Calculations on KLu2F7 (Cmmm) with r2SCAN (remark: doubtful) yield a hole effective mass (harmonic mean over directions) of 4.432 m_e.
Calculations on Lu3C2 (P-3m1) (on the lattice of Y3C2) with PBEsol (remark: doubtful) yield a phonon-limited basal-plane resistivity at 300 K of 44.56 micro-ohm cm, a ρc (phonon-limited, 300 K) of 881.8 micro-ohm cm, a λep of 0.270 and a mean free path le of conduction electrons at 300 K of 6.210 nm.
Calculations on CuInS2 (P3m1) with AM05 (remark: doubtful: it includes the strain energy of another functional's geometry) yield a ΔE (vs. I-42d phase) of 75.92 meV/atom.
Calculations on orthorhombic La2Sc3P4As (Imm2) (ε_biax = +2.4% in the (010) plane) with PBEsol yield a cell volume per atom of 22.8 Å^3/atom.
Calculations on tetragonal SnTe3 (P4/mmm) with r2SCAN (remark: without LO-TO splitting) yield an ω_max(Γ) of 143 cm^-1.
Calculations on tetragonal V2TaIr (P42/mmc) with LDA yield a cell volume per atom of 14.3 Å^3/atom.
With DD-r2SCANH, we obtain for monoclinic CaZn2H3O3F3 (Cm) a computed band gap of 8.25 eV.
Calculations on monoclinic Y2C3N6 (C2/m) (ε_biax = -4.5% in the (001) plane) with HSE06 yield a lowest optical phonon frequency at Γ (imaginary shown as negative) of 120.2 cm^-1.
Calculations on trigonal ordered BeCd0.25Zn0.75S2 (P3m1) with PBEsol yield a heat of formation of -0.87 eV atom⁻¹.
Calculations on GeSi2 (Imma) (at 6 GPa) with HSE06 yield a computed band gap of 0.96 eV.
Calculations on tetragonal BaIn2Ga2 (I4/mmm) (under 4 GPa pressure) with HSE06 (remark: without LO-TO splitting) yield an ω_max(Γ) of 238 cm^-1.
With GFN1-xTB (tight binding), we obtain for cubic BAs (F-43m) (+3% uniaxial strain along [001], other dimensions held) a total energy per atom referenced to zero strain of 10.34 meV/atom and a uniaxial stress (tension positive) of 8.320 GPa.
With HISS+SOC, we obtain for monoclinic ordered MoS1.25Se0.75 (Cm) a computed Eg (direct) of 1.649 eV.
With MACE-MPA-0 (machine-learned potential), we obtain for trigonal K3Ta2BiO9 (P-3m1) a c44 of 110.5 GPa, a ν_VRH of 0.226, a longitudinal acoustic velocity (polycrystalline average) of 6.343 km/s, a polycrystalline transverse sound velocity of 3.775 km/s and a Debye temperature from elastic constants of 518.2 K.
Calculations on tetragonal Cs3CdH5 (I4/mcm) with r2SCAN+D4 yield a cell volume per atom of 24.2 Å^3/atom.
With PBEsol, we obtain for BaCaZnCd (F-43m) a heat of formation of -0.21 eV atom⁻¹.
With HISS, we obtain for orthorhombic ZrNb2Pd3Zn6 (Imm2) a cell volume per atom of 15.4 Å^3/atom.
With PBEsol, we obtain for rhombohedral Li3CuCl4 (R3m) a Debye temperature from elastic constants of 240.6 K.
With r2SCAN, we obtain for trigonal Ag3Te2 (P-3m1) an out-of-plane (c-axis) ρλ product of 28.06 10⁻¹⁶ Ω m².
Calculations on tetragonal Ti5Mo3 (P4/mmm) with r2SCAN yield a heat of formation of -0.04 eV atom⁻¹.
Calculations on BaNiO3 (Pm-3m) with PET-OMat-S (machine-learned potential) yield a highest phonon frequency at q = 0 for the cell used in the calculation of 422.8 cm^-1.
Calculations on hexagonal SrPd2Al3 (P6/mmm) with r2SCAN+rVV10 yield a DOS near EF (about ±0.2 eV) of 0.552 states/eV per atom.
Calculations on MgCdSn2O6 (Pm) with r2SCAN yield a mean Cd–neighbor distance (5 nearest neighbors) of 2.236 Å and a mean Mg–neighbor distance (5 nearest neighbors) of 2.084 Å.
Calculations on monoclinic ordered BeSiP0.5As1.5 (C2) with r2SCAN yield a cell volume per atom of 18.3 Å^3/atom.